First-principles data

Crystal	Symmetry	System	Method	Remark	Result
Co2Au2In3Al3	Pm	-	DFT (PBE)	doubtful	DOS near E_F (about ±0.2 eV) 0.349 states/eV per atom
Ga3Al3NP5	Cm	+3% uniaxial strain along [010]	PBE0@PBE	-	calculated minimum direct band gap 1.224 eV
MnCoNi6	Pmm2, #25	uniaxially strained by +4.5% along [001], zero transverse strain	MEAM (force field)	-	total energy per atom referenced to zero strain 19.52 meV atom⁻¹; uniaxial tensile stress (negative in compression) 11.69 GPa
GeSnO3	Amm2, #38	-	HSEsol	-	calculated band gap 2.05 eV